Computed values

At the r2SCAN on HSE06 geometries level, the F_{i}–As_{Si} complex in diamond cubic Si (spin-1/2 center with charge +1, near-Cs symmetry) (remark: this charge is never the stable one; probably depends on the cell's size) shows a N↑ − N↓ summed over all As atoms of 0.04 electrons, a N↑ − N↓ summed over all F atoms of 0.02 electrons and a N↑ − N↓ summed over all Si atoms of 0.93 electrons. According to transition-state theory on ωB97M-V//PBE0-D3(BJ), the gas-phase reaction Ge(OMe)4 + H2O → Ge(OH)(OMe)3 + MeOH (remark: not checked against measurements; the barrier from the reactants' complex may be much higher) has a log10 of the pseudo-first-order rate constant in s⁻¹ at 100 Pa of co-reactant and 200 °C of -4.1, a log10 of the pseudo-first-order rate constant in s⁻¹ at 100 Pa of co-reactant and 300 °C of -3.0 and a log10 of the pseudo-first-order rate constant in s⁻¹ at 100 Pa of co-reactant and 400 °C of -2.2. At the r2SCAN level, an O atom (bonded to 1 In and 2 Ga; 2.92 Å from the defect) at an O vacancy holding one H (charge -1; as H on metal; the missing O was bonded to 1 In, 1 Ga and 1 Zn; nearest metals In at 1.9 Å, Ga at 2.1 Å, Zn at 2.1 Å, Ga at 2.8 Å and Ga at 3.2 Å) in glassy InGaZnO4 (remark: such values missed their lab check; a learned potential made the glass; it may ionize in a larger cell; metals trap two of the electrons, and in HSE06 such forms are almost never as stable as charge +1) shows a nuclear quadrupole coupling constant C_Q of ¹⁷O of 4.97 MHz and an electric-field-gradient (EFG) asymmetry η of 0.02. According to PBEsol + non-self-consistent spin-orbit coupling on rescaled r2SCAN geometries, a free-standing 0.8 nm diameter [100] nanowire of WSi2 in I4/mmm (12 atoms per repeat, as W4Si8, 300 K, current along the wire) (remark: not checked against measurements) has a ballistic conductance Gb of 2.73 G₀, a Sharvin conductance per unit area of 0.422 ×10¹⁵ S/m², a (G_bal/A)/(G_bal/A)_bulk of 3.22 and a σ/σ_bulk (same constant τ) of 1.36. At the r2SCAN-D4//ωB97X-D3(BJ) level, the gas-phase reaction HfCpCl3 + cyclo[OSiH2OSiH2OSiH2] → Hf(OSiH2OSiH2OSiH2(cyclo[CHCHCHCHCH]))Cl3 (second reactant: a molecular model of a siloxane ring of three Si; surface modeled: silica) (remark: not checked against measurements; the new group bends back onto the metal, which a surface may not allow) shows a ΔH_rxn at 298 K of 49.0 kJ mol⁻¹. According to rev-vdW-DF2, the band of the twist of SiH2 bonded to two O (mixed with the symmetric Si-O stretch of O bonded to two Si; motion of the slab's own bonds; one mode per cell) at the reacting site after the step O-H* + O-SiH3* → (O)2SiH2* + H2 (earlier: SiH3(NiPr2) binds at O-H and loses NiPr2 as HNiPr2) on amorphous SiO2 with a surface OH density of 4.1 nm⁻² (supercell cross-section 1.5 nm²) (remark: such values missed their lab check in r2SCAN+rVV10; one small patch, and a learned potential made the glass; the product may have lower forms; less sure, as it couples to atoms that were held) has a ν̃_harm of 703 cm⁻¹. At the RPBE//rev-vdW-DF2 level, the reaction 3 Al(CH3CH(CH2)CH3)3(g) + Sc(N(CH3)2)3(g) → Al3Sc(s) + 9/2 CH3CH(CH3)CH3(g) + 9/2 CH3C(CH2)CH3(g) + 3 CH3NCH2(g) + 3/2 H2(g) (remark: this method missed its lab check, putting depositions too far uphill) shows a reaction energy (electronic) of 0.52 eV, a ΔG at 200 °C with each gas at 1 bar of -6.73 eV, a ΔG at 300 °C with each gas at 1 bar of -8.10 eV and a ΔG at 400 °C with each gas at 1 bar of -9.44 eV. At the PBEsol level, RP-structured Ba3Ti2O7 ((001) film at 0% biaxial strain, space group Fmm2, the ideal Ruddlesden-Popper cell's axes a ≤ b) (remark: not checked against measurements) shows a unit cell parameter a of 3.995 angstrom, a b-axis length of 3.995 angstrom, a unit-cell edge length c of 21.102 angstrom, a volume per formula unit of 168.36 Å³ and a mean metal–anion–metal bridging angle between octahedra of 175.4 °. According to PBE0-D3(BJ)//ωB97X-D3(BJ), the dissociative (e,2e) ionization of gas-phase SiCl2(AsH3) to AsH3⁺ and neutral SiCl2 (remark: not checked against measurements) has a thermodynamic threshold (T = 0 K) of 10.03 eV. At the r2SCAN + transition-state theory with a kT/h prefactor level, a Si dangling-bond defect with one Si-O and two Si-Si back bonds near the interface between the HfO2/SiO2 gate dielectric and Si(001) (model 2) (0.5 Å into the Si from interface 1, the upper (001) face of Si against SiO2, total charge 0, reaction: Si• + H2 → Si-H + H) (remark: one path at one site in one model; the released atom ends up bonded, not free; the same calculation in HSE06 missed its lab check) shows a log10 of the forward rate constant (s⁻¹) from the ZPE-corrected barrier at 125 °C of 4.0, a log10 of the forward rate constant (s⁻¹) from the ZPE-corrected barrier at 400 °C of 7.8, a log10(k_reverse [s⁻¹]) at 125 °C, incl. ZPE of -7.7 and a log10(k_reverse [s⁻¹]) at 400 °C, incl. ZPE of 1.0. According to r2SCAN, an O vacancy with added H near the interface of orthorhombic Hf0.5Zr0.5O2(100) on amorphous SiO2 (0.3 Å from interface 1, on the orthorhombic Hf0.5Zr0.5O2 side) (remark: one site in one model; a metastable level in HSE06; the same calculation in HSE06 missed its lab check) has a defect charge transition energy (+1/0) above the valence band edge of orthorhombic Hf0.5Zr0.5O2 of 4.21 eV. According to HSE06 ΔSCF on r2SCAN geometries, the Sr_{Hf} defect in monoclinic HfO2 (charge -2, atom: Hf with 7 O at 2.00 to 2.29 Å, 3.3 Å from the defect) (remark: such values missed their lab check, which had only other elements; the frozen core may make Hf's shifts 10 to 20% too large) has a ΔEB(Hf 4f) relative to the perfect crystal of -0.63 eV. According to r2SCAN, a Zn atom (bonded to 4 O; 2.97 Å from the defect) at interstitial H (charge -1; as a hydroxyl; nearest metals Ga at 2.3 Å, Zn at 2.5 Å, Zn at 2.8 Å, Zn at 2.9 Å and Zn at 3.0 Å) in a-GaZnO (Ga:Zn = 1:1) (remark: such values missed their lab check; a learned potential made the glass; metals trap two of the electrons, and in HSE06 such forms are almost never as stable as charge +1; includes a lasting rearrangement of the glass) has a ⁶⁷Zn quadrupolar coupling constant C_Q of 18.0 MHz and an electric-field-gradient (EFG) asymmetry η of 0.68. According to LAK on r2SCAN geometries, an O atom (bonded to 3 In and 1 Ga at 1.95 to 2.21 Å) in amorphous multicomponent oxide with In, Ga and Zn cations in a mole ratio of 4:2:3 (pristine structure from quench run 5) (remark: such values missed their lab check; a learned potential made the glass) has a nuclear quadrupole coupling constant C_Q of ¹⁷O of -2.31 MHz. At the PBEsol ΔSCF on r2SCAN+rVV10 geometries level, a surface Ti atom (bonded to 8 Si, and to N of the adsorbate; level with the adsorbate-free surface's top heavy atom; one of 2 alike) beside intact adsorbed benzotriazole on clean C54 TiSi2(001) surface (surface coverage 0.64 nm⁻²) (remark: its lab check passed, but had no case like this; the thin slab distorts; the surface is metastable, as it has a lower form) shows a Ti 2p3/2 core-level shift with respect to the substrate line of 0.55 eV. At the RPBE//rev-vdW-DF2 level, MoO2F2 on B/Mo(110) at an B precoverage of 23.2 atoms/nm² (cell cross-section 1.12 nm^2) (remark: the same calculation in rev-vdW-DF2 missed its lab check on clean surfaces; it may split as it lands; it binds differently on the clean surface) shows a change in adsorption energy relative to the clean surface (positive = weaker binding) of 2.72 eV. At the RPBE//rev-vdW-DF2 level, C2H6(a) → C2H5(a) + H(a) on the (110) face of CsCl-prototype RuSi terminated by both Ru and Si shows an ETS relative to the gas-phase reactant of 1.45 eV. At the r2SCAN on r2SCAN+rVV10 geometries level, intact adsorbed benzotriazole on Ir(111) (clean surface) (surface coverage 0.98 nm⁻²) shows a surface work function in the presence of the adsorbate of 4.41 eV. At the LAK on r2SCAN geometries level, a Zn atom (bonded to 4 O; 2.58 Å from the defect) at an O vacancy holding two H (charge +2; as one H on metal and a hydroxyl; the missing O was bonded to 4 In; nearest metals In at 2.0 Å, In at 2.1 Å, In at 2.4 Å, In at 2.6 Å and In at 3.5 Å) in amorphous In-Zn oxide (In:Zn = 1:1) (remark: such values missed their lab check; a learned potential made the glass) shows a ⁶⁷Zn quadrupolar coupling constant C_Q of -21.7 MHz. According to optB88-vdW//rev-vdW-DF2, the step from cyclo[C(CHCH2)CH(O)CHCHCHCH]* and O* (initial state) to cyclo[C(CHCH)CH(O)CHCHCHCH]* and OH* (final state) on the Ru(10-15) facet (remark: not checked against measurements) has a reaction energy with each species adsorbed separately of 0.54 eV. According to r2SCAN, an O atom (bonded to 1 Ga and 3 Zn; 3.51 Å from the defect) at interstitial H (charge -1; as a hydroxyl; nearest metals Zn at 2.4 Å, Zn at 2.4 Å, Zn at 2.6 Å, Ga at 2.7 Å and Ga at 2.8 Å) in amorphous multicomponent oxide with In, Ga and Zn cations in a mole ratio of 1:3:6 (remark: not checked against measurements; a learned potential made the glass; metals trap two of the electrons, and in HSE06 such forms are almost never as stable as charge +1; includes a lasting rearrangement of the glass; without the cell's charged background, about 0.2 eV higher per unit of positive charge; with the core hole its sign may differ) has an initial-state O 1s core-level shift (CLS) from the mean O binding energy in the defect-free film of -0.36 eV and an initial-state O 1s core-level shift (CLS) from the same atom's binding energy in the pristine structure of -0.41 eV. According to r2SCAN-D4//ωB97X-D3(BJ), the gas-phase dissociation GeMe2F → GeMe2 + F (remark: not checked against measurements; a structure keeps a stray imaginary mode) has a bond dissociation energy at 0 K of 4.55 eV. According to RPBE, MoSi2 in I4/mmm, no. 139 (C11b phase, sheared on the (110) plane in the [1-11] direction with the other stresses relaxed, hydrostatic pressure fixed at 8 GPa, stress and strain measured from the hydrostatically loaded state) has a Cauchy shear stress τ under 21% shear deformation of 29.2 GPa, a Cauchy shear stress τ under 24.5% shear deformation of 30.3 GPa, a Cauchy shear stress τ under 28% shear deformation of 29.9 GPa and a Cauchy shear stress τ under 31.5% shear deformation of 27.3 GPa. According to r2SCAN on r2SCAN+rVV10 geometries, a substrate-free ZrO2 film 8 cation layers thick, cut parallel to the (112) plane of the tetragonal P42/nmc crystal (hkl for a 3.6 × 3.6 × 5.2 Å cell, ε_biax = -1.5%, bare) (remark: not checked against measurements) has a surface energy (mean of both faces, relative to the equally strained crystal) of 1.65 J/m2, a relative energy (unstrained monoclinic P21/c bulk taken as zero) of 561.1 meV per cation, a total energy of the uncleaved crystal at matching strain relative to that of undeformed monoclinic bulk (space group P21/c) of 99.1 meV per cation and a magnitude of the vacuum-level offset between the two faces of 0.00 eV. According to transition-state theory on r2SCAN+rVV10, the reaction Si-O + H2O → Si-OH + H-O of one molecule with one Si-O bond in organosilicate glass (SiCOH) with two methyl groups to three Si (modelled as Si27C18O45H54) (at one 1.63 Å bond picked as typical, with the attacked Si bonded to 3 O and 1 C, and the leaving O to 2 Si at an angle of 145° to the bond) (remark: not checked against measurements; the glass is a bond-switching model; no tunnelling or back reaction) has a log10(A/s⁻¹) at 25 °C (ZPE term included in A) of 13.2, a log10 of the rate constant in s⁻¹ from the pre-reaction complex at 400 °C of -1.6, a common logarithm of the rate per bond in s⁻¹ at sorption equilibrium with 1 bar of gas at 400 °C of -5.2, a log10(A/s⁻¹) at 400 °C (ZPE term included in A) of 12.3, a log10 of the rate constant in s⁻¹ from the pre-reaction complex at 900 °C of 4.0 and a common logarithm of the rate per bond in s⁻¹ at sorption equilibrium with 1 bar of gas at 900 °C of -0.7. At the r2SCAN ΔSCF level, the Ga_{In}–C_{O} complex in c-In2O3 (charge +2, on the In site with 6 O at 2.13 to 2.23 Å, atom: Ga with 3 O at 1.87 to 1.89 Å and 1 C at 1.90 Å, part of the defect) (remark: such values missed their lab check, which had only other elements; less sure, as charge may have moved towards the hole) shows a ΔEB(Ga 2p) relative to Ga_In (q = 0) of 0.65 eV and a final-state screening term in ΔEB(Ga 2p) relative to Ga_In(q = 0) of -0.64 eV. According to CCSD(T)//ωB97X-D3(BJ), the gas-phase ion-pair formation e⁻ + Si(NMe2)(OMe) → Si(OMe)⁺ + NMe2⁻ + e⁻ (remark: not checked against measurements) has a thermodynamic threshold (T = 0 K) of 9.71 eV. According to transition-state theory on HSE06-D3(BJ)//r2SCAN+rVV10, tricarbonyl(trimethylenemethane)ruthenium adsorbed on a full inhibitor layer of bis(dimethylamino)dimethylsilane (bound by SiMe2(NMe2)2 + H* → SiC4H12N* + C2H7N; 3.1 per nm²), less one molecule per cell, on a-Ta2O5 (4.7 OH/nm²) (in-plane cell area 1.27 nm², pressure of the gas 10 Pa) (remark: not checked against measurements; one patch of a glass that a learned potential made; the slab has a lower form; with estimated vibrations) has a common logarithm of the fraction of sites occupied by the intact molecule at equilibrium at 250 °C, disregarding reactions of -9.1. According to r2SCAN on HSE06 geometries, the O_{i} defect in alpha-Al2O3 in R-3c, no. 167 (charge +2, spin 1, about C1 symmetry, nucleus: O with 4 Al at 1.88 to 2.02 Å, 3.48 Å from the atom with the most spin) (remark: a lower, rearranged state exists; the ground state is unsure) has a nuclear quadrupole coupling constant of ¹⁷O of 2.27 MHz and an atomic spin population (Voronoi partitioning) of 0.029 electrons. At the HSE06 (relaxed in HSE06) level, nitrogen substituting for oxygen in amorphous indium gallium zinc oxide (In:Ga:Zn = 2:3:1) (O site, original bond lengths 1.83 Å (Ga), 2.01 Å (In), 2.33 Å (In)) (remark: a learned potential made the glass; not checked against measurements, and a related check on crystals missed; one site in one model) shows an incorporation energy of ½N2 into the O vacancy (initial charge 0, final charge -1, Fermi energy at the CBM, negative if exothermic) of 0.82 eV and an incorporation energy of ½N2 into the O vacancy (initial charge +2, final charge -1, Fermi energy at the CBM, negative if exothermic) of -1.11 eV. According to PBEsol, the migration of a substitutional W impurity atom into a neighboring V_Ag in Ag in Fm-3m, no. 225 (jump vector (0, 0.5, 0.5) in fractional coordinates, jump length 2.9 Å) (remark: not checked against measurements; sensitive to the k-points; not relaxed in its magnetic state) has a migration energy Em of 1.09 eV. At the ωB97X-D3(BJ) level, gaseous InF3(CO) (name: carbonyltrifluoroindium) shows a Hirshfeld atomic charge of In of 0.84 e, a Hirshfeld charge per F atom of -0.35 e and a CO ligand charge (Hirshfeld) of 0.21 e.